HSE06-D3(BJ)//r2SCAN+rVV10 with a ωB97M-V cluster correction gives the etch step (*Si)(*SiH)2SiI + I(g) → (*SiH)2SiI2 + *Si• (I• breaking the Si-Si back bond) on Si(110) with every top Si atom bearing a single H (1.25 nm² cell) (remark: not checked against measurements; without the halogen atom's spin-orbit coupling) an energy of adsorption before the reaction step (negative if bound) of -0.40 eV and a reaction energy relative to the separated reactants of -0.27 eV.

rev-vdW-DF2//r2SCAN+rVV10 gives the reaction O-SiMeCl2* + NH3 → O-SiMeCl(NH2)* + HCl (co-reactant's ligand exchange; following O-H* + SiMeCl3 → O-SiMeCl2* + HCl; the grafted Si is bonded to one O of the surface) on OH-terminated α-cristobalite SiO₂(101) with 4.9 OH nm⁻² as single silanols (1.63 nm² cell) (remark: not checked against measurements) an energy change on reactant adsorption (adsorbed minus separated) of -0.74 eV, a final-state energy with the by-product desorbed, referenced to the isolated reactants of 0.14 eV, a net energy change from isolated reactants to isolated products at the most favorable site examined of 0.09 eV, a relative energy of the adsorbed product state before desorption (separated reactants = 0) of -0.30 eV and a desorption energy of the gaseous byproduct of 0.44 eV.

rev-vdW-DF2//r2SCAN+rVV10 gives the reaction N-SiH2(SiH3)* + NH3 → N-SiH2(NH2)* + SiH4 (co-reactant's ligand exchange; following N-H* + Si3H8 → N-SiH2(SiH3)* + SiH4; the grafted Si is bonded to one NH of the surface) on β-Si3N4(0001) with 6.0 NH2 and 6.0 NH per nm² (1.50 nm² cell) (remark: not checked against measurements) an energy change on reactant adsorption (adsorbed minus separated) of -0.30 eV, a final-state energy with the by-product desorbed, referenced to the isolated reactants of -0.48 eV, a relative energy of the adsorbed product state before desorption (separated reactants = 0) of -0.66 eV and a desorption energy of the gaseous byproduct of 0.18 eV.

HSE06-D3(BJ)//r2SCAN+rVV10 gives the etch step Br2(g) → Br (on a further Ge and a further Ge) + Br (on the site's own Ge), with the surface's Ge-Ge parted, and Ge-F formed (the first reaction of Br2 near the Ge-Ge back bond of (*Ge)2GeF2; once the site has reacted with 1 F2) on F/Ge(100)-(2×1) with F-Ge-Ge-F dimers (1.28 nm² cell) (remark: not checked against measurements) an energy change on adsorption of the intact reactant (negative if bound) of -0.29 eV and a product energy relative to the separated reactants of -1.35 eV.